Simulation summary

## a parallel bilayer of BN sliding from Ab Bc to Ab Ca stacking, at -4% biaxial strain, sites lettered from the bottom, anions in capitals
DFT-LDA results
remark: not checked against measurements
energy of a shear domain wall (Frenkel-Kontorova model): 0.710 eV/nm
energy of a tensile domain wall (Frenkel-Kontorova model): 1.241 eV/nm
width of a tensile domain wall (Frenkel-Kontorova model): 12.10 nm

## an antiparallel bilayer of SnS2 sliding from AbC AcB to AbC BaC stacking, under a vertical pressure of 1 GPa, sites lettered from the bottom, anions in capitals
r²SCAN+rVV10 results
remark: not checked against measurements
energy of a shear domain wall (Frenkel-Kontorova model): 0.915 eV/nm
energy of a tensile domain wall (Frenkel-Kontorova model): 1.488 eV/nm
width of a tensile domain wall (Frenkel-Kontorova model): 5.07 nm

## parallel-stacked bilayer InSe switched from AbbA BccB to AbbA CaaC by interlayer sliding, under a vertical pressure of 2 GPa, sites lettered from the bottom, anions in capitals
r²SCAN+rVV10 results
remark: not checked against measurements
energy of a shear domain wall (Frenkel-Kontorova model): 0.955 eV/nm
energy of a tensile domain wall (Frenkel-Kontorova model): 1.606 eV/nm
width of a tensile domain wall (Frenkel-Kontorova model): 4.09 nm

## bilayer α-In<sub>2</sub>Se<sub>3</sub> with oppositely polarized layers (tetrahedral sides outward) sliding from AbBcA BaCcB into AbBcA CbAaC registry, under a vertical pressure of 0.5 GPa, sites lettered from the bottom, anions in capitals
DFT-LDA results
remark: not checked against measurements; a layer's own planes slip at some shifts, so it may keep its form only by symmetry
energy of a shear domain wall (Frenkel-Kontorova model): 0.794 eV/nm
energy of a tensile domain wall (Frenkel-Kontorova model): 1.478 eV/nm
width of a tensile domain wall (Frenkel-Kontorova model): 5.09 nm

## parallel-stacked bilayer WSe<sub>2</sub> along the AbA BcB → AbA CaC sliding path, under a vertical pressure of 8 GPa, sites lettered from the bottom, anions in capitals
DFT-LDA results
remark: not checked against measurements
energy of a shear domain wall (Frenkel-Kontorova model): 2.050 eV/nm
energy of a tensile domain wall (Frenkel-Kontorova model): 3.192 eV/nm
width of a tensile domain wall (Frenkel-Kontorova model): 3.05 nm

## parallel bilayer of WSi2N4 sliding from AbBcBbA BcCaCcB to AbBcBbA CaAbAaC stacking, sites lettered from the bottom, anions in capitals
optB86b-vdW results
remark: not checked against measurements; sensitive to the choice of valence shells
energy of a shear domain wall (Frenkel-Kontorova model): 1.579 eV/nm
energy of a tensile domain wall (Frenkel-Kontorova model): 2.633 eV/nm
width of a tensile domain wall (Frenkel-Kontorova model): 12.35 nm

## antiparallel SnSe<sub>2</sub> bilayer undergoing an interlayer translation from the AbC AcB to the AbC BaC registry, under a vertical pressure of 2 GPa, sites lettered from the bottom, anions in capitals
DFT-LDA results
remark: not checked against measurements
energy of a shear domain wall (Frenkel-Kontorova model): 1.194 eV/nm
energy of a tensile domain wall (Frenkel-Kontorova model): 1.952 eV/nm
width of a tensile domain wall (Frenkel-Kontorova model): 3.32 nm

## antiparallel PtS<sub>2</sub> bilayer undergoing an interlayer translation from the AbC AcB to the AbC BaC registry, at +2% biaxial strain, sites lettered from the bottom, anions in capitals
optB86b-vdW results
remark: not checked against measurements; sensitive to the choice of valence shells
energy of a shear domain wall (Frenkel-Kontorova model): 0.961 eV/nm
energy of a tensile domain wall (Frenkel-Kontorova model): 1.545 eV/nm
width of a tensile domain wall (Frenkel-Kontorova model): 4.83 nm